DFT results

r2SCAN+rVV10 predicts that a Ti atom (in Cl3H5HfN3Ti; bonded to 2 N and 3 Cl, and to N of the surface) of the adsorbed product of the step Hf-N-H* + TiCl4 → Hf-N-TiCl3* + HCl (earlier: HfCl4 binds at N-H and loses Cl as HCl, then NH3 replaces the grafted group's Cl with NH2, releasing HCl (three times)) on β-Si₃N₄(0001) slab terminated by 6.0 NH₂ and 6.0 NH per square nanometer of surface (surface concentration Γ = 0.67 nm⁻²) (remark: the product may have lower forms) has a shortest bond length Ti-N of 1.86 Å, a longest bond length Ti-N of 2.09 Å, a shortest bond length Ti-Cl of 2.23 Å, a longest bond length Ti-Cl of 2.54 Å, a bond length Ti-N (to the surface) of 2.45 Å and a height above the adsorbate-free surface's top heavy atom of 2.4 Å.

r2SCAN+rVV10 predicts that a surface Ti atom (bonded to 5 N, and to N of the adsorbate; level with the adsorbate-free surface's top heavy atom; one of 2 alike) beside the adsorbed product of the step Zr(NMe2)4 → Zr(NMe2)3* + NMe2* on bare TiN(100) (coverage 0.86 per nm²) (remark: the program warned about the relaxation's electronic state; the product may have lower forms) has a shortest bond length Ti-N of 2.05 Å, a longest bond length Ti-N of 2.20 Å and a bond length Ti-N (to the adsorbate) of 2.32 Å.